Q: What does r2SCAN meta-GGA give for the neutral V_Te defect (site 5 of 6) in a sheet of Bi5SbSe3Te6 (simulation box of 30 atoms) (remark: doubtful)?
A: The electron affinity χ is 4.47 eV.

Q: What does DFT (PBEsol) give for intermetallic Ca2Zn3Al (Cm, No. 8)?
A: The average volume per atom is 20.6 Å³ per atom.

Task: estimate the TM result for the (010) surface of ReFeP (Pnma) (7.5 Å film).
Answer: theoretical band gap E_g 0.00 eV

Q: What does AM05 give for the Zr_Cd defect in wurtzite CdS (site fraction 1/18) (remark: doubtful: it includes the strain energy of another functional's geometry)?
A: The energy of substitution is 0.31 eV.

Task: estimate the r2SCAN meta-GGA result for the neutral In_P defect (site 1 of 2) in ordered In0.5Ga0.5P0.75As0.25 (Amm2, No. 38) (simulation box of 32 atoms).
Answer: mean radial shift ⟨Δr⟩ of the defect's first neighbours (negative if inward) 0.182 angstrom and maximum host-atom displacement 0.258 angstrom

Q: What does DFT (PBEsol) give for the Nb_Si defect in stannite Cu2ZnSiTe4 (site fraction 1/4) (remark: doubtful: the moment doesn't fit the electron count, so bands are partly filled on this k-mesh)?
A: The total spin moment per cell is 0.778 μ_B and the largest local spin magnetic moment μ_spin is 0.596 μ_B.

Task: estimate the HSE06 hybrid DFT result for the (010) surface plane of barium yttrium sulfide Ba2YS3 (C2/m, No. 12) (6.3 Å thick layer) (remark: doubtful: it includes the strain energy of another functional's geometry).
Answer: γ_surf 0.89 J/m2

Task: estimate the WC result for In substituting for Al in V6AlSn (Pm-3) (1 in 4) (remark: doubtful: it includes the strain energy of another functional's geometry).
Answer: energy of substitution 1.01 eV